La2Co2O5 (space group Ima2) was studied in r2SCAN+U, where its density ρ equals 6.40 g/cm³ and its signed distance to the hull of all other phases (positive above) equals 25 meV/atom.
Within DFT-r2SCAN, Ba3Ti2Os2O12 (space group Pn-3m) is found to have an enthalpy of formation of -2.54 eV atom⁻¹.
Within DFT-HSE06, TlPt2Se3 (space group P-3m1) is found to have a theoretical E_g (direct) of 0.73 eV.
HeNiO2 (space group R-3m) (element: He) was studied in r2SCAN+rVV10, harmonic, where its r2SCAN wavenumber of the lowest Γ-point optical phonon (negative when imaginary) equals 64 cm-1, its r2SCAN maximum zone-center phonon frequency without the nonanalytic correction equals 692 cm-1, its r2SCAN frequency of the softest cell-doubling mode (imaginary shown as negative) equals 13 cm-1, its largest imaginary phonon frequency (r2SCAN, given as negative, 0 if none) equals 0 cm-1, its ω_max (r2SCAN) equals 695 cm-1 and its average phonon frequency (r2SCAN) equals 388 cm-1.
Within r2SCAN+rVV10, Lu2HgSe4 (space group Fd-3m) is found to have a cell volume per atom of 27.3 Å³ per atom.
CsBiCoO4 (space group P1) was studied in r2SCAN+U, where its cell volume per atom equals 21.0 Å³ per atom.
Measurements on V2O5 (Pmmn) find a cohesive energy of 5.68 eV per atom (atomization enthalpy at 298 K, from measured heats, thermochemical cycle). Measurements on V2O5 (α, Pmmn) find a density of 3.4 g/cm³. V2O5 (space group I213) was studied in DFT-r2SCAN, where its density ρ equals 1.49 g/cm³ and its cohesive energy equals 5.77 eV atom⁻¹.
Within DFT-r2SCAN, low-temperature 4H-SrMnO3 is found to have an enthalpy of formation of -2.63 eV atom⁻¹.
Within r2SCAN+U, Ac2FeCrO6 (space group R-3) is found to have a largest site-resolved magnetic moment of 3.96 μ_B, a net magnetization of 0.00 T and an energy change from FM to the most stable non-FM ordering of -15 meV per magnetic atom.
MnUF6 (space group Fm-3m) was studied in r2SCAN+U, where its largest site-resolved magnetic moment equals 4.26 μ_B, its net magnetization equals 0.52 T and its energy change from FM to the most stable non-FM ordering equals 11 meV per magnetic atom.
Within r2SCAN+U, Cs2KNiF6 (space group Fm-3m) is found to have a largest site-resolved magnetic moment of 2.24 μ_B and a net magnetization of 0.19 T.
LaPaO4 (space group I41/amd) was studied in r2SCAN+rVV10, where its bulk elastic modulus equals 199 GPa.